Computed values

r²SCAN gives the tetragonal polymorph of HfO$_{2}$ (P42/nmc) (clamped to the polar phase's (001) plane at -1% biaxial strain, in its own lowest orientation) (remark: not checked against measurements) an ε$_{∞}$ (mean) of 4.75.

r²SCAN+rVV10 predicts that SiMe2(NMe2)2 adsorbed on bare β-Ga2O3(010) (coverage 0.73 per nm², reacted: split into SiC4H12N (on Ga and O) and C2H6N (on Ga), 1 Si-N bond opened) (remark: not checked against measurements; the surface is metastable, as it has a lower form; other products may be lower) has a reaction energy for chemisorption from the gas, with reaction at the surface (negative = exothermic) of -4.16 eV.

rev-vdW-DF2//r²SCAN+rVV10 gives the reaction [C4H9O3P]H* + MoO2Cl2 → [C4H9O3P]MoO2Cl* + HCl at a full inhibitor layer of butylphosphonic acid (bound by BuPO3H2 + OH* → PC4H10O3* + H2O; 3.4 per nm²) on amorphous TiO$_{2}$ surface bearing 4.1 OH groups per nm² (1.46 nm² cell) (remark: not checked against measurements; a chelated product may be lower; one patch of a glass that a learned potential made; the separated products may be too high) a reaction energy from the separated reactants to the separated products of 0.39 eV.

TASK on r²SCAN geometries predicts that InGaZnO4 (R3m) with Mg on 6.25% of the Zn sites (7.7×10²⁰ cm⁻³) (crystal with Ga and Zn in separate layers, periodic array of neutral dopants, at the undoped r2SCAN lattice, no spin-orbit coupling) (remark: not checked against measurements) has an Ω$_{cell}$ × rms electron–dopant matrix element M$_{kk}$′ for k and k′ 0.60 Å⁻¹ apart at 1.09 eV from the band edge of 23 eV Å³.